First-principles data

At the DD-PBE0 on HSE06 geometries level, Fe on Ga's site next to In on Ga's site in beta-Ga2O3 [C2/m] (charge +1, spin 2, on the Ga site with 6 O at a mean 2.00 Å and the Ga site with 6 O at a mean 2.00 Å, about C1 symmetry, nucleus: Ga with 4 O at 1.82 to 1.89 Å, 3.39 Å from the atom with the most spin) (remark: the ground state is unsure; the isotropic part lacks core polarization) shows a ⁶⁹Ga isotropic hyperfine coupling of 8.49 MHz and a ⁶⁹Ga anisotropic hyperfine parameter b (A∥ = a + 2b) of 0.87 MHz.
At the PBEsol on HSE06 geometries level, Fe at the Ga position complexed with an interstitial F atom (Fe_Ga–F_i) in alpha-gallium nitride (charge -1, spin 5/2, about Cs symmetry, nucleus: Ga with 4 N at 1.90 to 1.96 Å, 3.2 Å from the atom with the most spin, mean of 2 alike) (remark: the isotropic part lacks core polarization) shows a ⁶⁹Ga isotropic hyperfine coupling of 7.69 MHz and a ⁶⁹Ga anisotropic hyperfine parameter b (A∥ = a + 2b) of 0.98 MHz.
According to PBEsol on HSE06 geometries, O at the As position complexed with S at the As position (O_As–S_As) in ZB gallium arsenide (charge +1, spin 1/2, about Cs symmetry, nucleus: Ga with 2 As at 2.48 Å and 1 S at 2.50 Å, with the most spin) (remark: this charge is never the stable one; the isotropic part lacks core polarization) has a ⁶⁹Ga isotropic hyperfine coupling of 2034 MHz and a ⁶⁹Ga anisotropic hyperfine parameter b (A∥ = a + 2b) of 60.9 MHz.